Simulation summary

r2SCAN meta-GGA predicts that Ca5P4 in Cmce has a me* of 0.97 m_0. r2SCAN meta-GGA predicts that Nb2LaO6Cl in Pnma has a me* of 0.96 m_0. r²SCAN+U gives epsilon-iron oxyhydroxide in Pmn21 a me* of 3.90 m_0. r2SCAN meta-GGA predicts that beryllium metaphosphate (BeP2O6) in P21/c has a me* of 0.57 m_0. r2SCAN meta-GGA predicts that MgF2 in Imma has a me* of 0.68 m_0. r²SCAN+rVV10 gives Np(IO3)4 in P42/n a me* of 33.00 m_0. r²SCAN+rVV10 gives C6I2F4 in P21/c a me* of 1.10 m_0. r2SCAN meta-GGA gives jadarite (LiNaHSiB3O8) a me* of 0.61 m_0. r2SCAN meta-GGA predicts that InBiF6 in R-3 has a me* of 0.73 m_0. r²SCAN+rVV10 predicts that C2H14B2N2 in P21/c has a me* of 1.20 m_0. r²SCAN+rVV10 gives C6H5N3 in P21/m a me* of 6.80 m_0. r2SCAN meta-GGA predicts that α-bismuth oxide has a me* of 0.79 m_0. r²SCAN+U predicts that Cd(VO)2(PO4)2 in Fdd2 has a me* of 2.80 m_0. r2SCAN meta-GGA predicts that MgTa2S4 in Imm2 has a me* of 0.49 m_0. r²SCAN+rVV10 predicts that Ge3As2Se6 in R-3m has a me* of 0.23 m_0. r2SCAN meta-GGA predicts that W2CuBiO8 in P-1 has a me* of 1.50 m_0. r²SCAN+rVV10 predicts that CaCsICl2 in P4/mmm has a me* of 0.72 m_0. r2SCAN meta-GGA predicts that C-type praseodymium(III) oxide has a me* of 0.58 m_0. r2SCAN meta-GGA gives Np2Li3KS6 in C2/m a me* of 11.00 m_0. r²SCAN+rVV10 gives GaCd2CuTe4 in I-42m a me* of 0.10 m_0. r2SCAN meta-GGA predicts that La4N2S3 in C2/c has a me* of 1.10 m_0. r²SCAN+rVV10 predicts that C10H8CdCl2N2 in C2/c has a me* of 5.00 m_0. r²SCAN+rVV10 predicts that Ga2Te2Se in Cc has a me* of 0.25 m_0. r²SCAN+rVV10 gives Sc2BrCl2 in C2/m a me* of 2.40 m_0. r2SCAN meta-GGA predicts that CoPuSbH in P3m1 has a me* of 4.70 m_0. r2SCAN meta-GGA gives Zr2ZnAg2F14 in C2/m a me* of 4.70 m_0. r²SCAN+U predicts that V3ScSr4O12 in I4/mmm has a me* of 0.77 m_0. r²SCAN+rVV10 predicts that PuCdK2S4 in P2/m has a me* of 4.30 m_0. r²SCAN+U predicts that V2MgO4 in Pbcm has a me* of 6.40 m_0. r2SCAN meta-GGA gives NbGd3O4S3 in Pna21 a me* of 17.00 m_0. r2SCAN meta-GGA gives CuLi2F5 in C2/c a me* of 10.00 m_0. r²SCAN+rVV10 gives LiTlIn2I4 in P2/m a me* of 0.39 m_0.